CaZr4O9 (C2/m) | DFT-r2SCAN | total magnetic moment per atom 0.00 μB per atom
LiSmO2 (lithium samarium oxide) (P21/c, #14) | DFT-r2SCAN (remark: 4f moments left out) | total magnetic moment per atom 0.00 μB per atom
Mg7PtMo16O32 (magnesium platinum molybdenum oxide) (Fmm2, #42) | r2SCAN+U | total magnetic moment per atom 0.00 μB per atom
Fe-Ir compound Fe5Ir (Cmmm, #65) | DFT-r2SCAN | total magnetic moment per atom 2.45 μB per atom
Y2RhGe (yttrium rhodium germanide) (P21/m, #11) | DFT-r2SCAN | total magnetic moment per atom 0.00 μB per atom
V5Ge3 (I4/mcm) | r2SCAN+rVV10 | total magnetic moment per atom 0.00 μB per atom
ZrTaTe4 (zirconium tantalum telluride) (P-3m1, #164) | r2SCAN+D4 | total magnetic moment per atom 0.00 μB per atom
Tc-Co compound Tc5Co (Cmmm, #65) | DFT-r2SCAN | total magnetic moment per atom 0.00 μB per atom
In8(AsClF5)(AsF6)7 (P1, #1) | DFT-r2SCAN | total magnetic moment per atom 0.00 μB per atom
In-Sn compound In17Sn12 (I-43m, #217) | DFT-r2SCAN | total magnetic moment per atom 0.00 μB per atom
Ca3PbSe4 (calcium lead selenide) (R-3m, #166) | DFT-HSE06 | total magnetic moment per atom 0.00 μB per atom
vanadium(IV) oxide (C2, #5) | DFT-HSE06 (remark: the magnetic order is undecided) | total magnetic moment per atom 0.33 μB per atom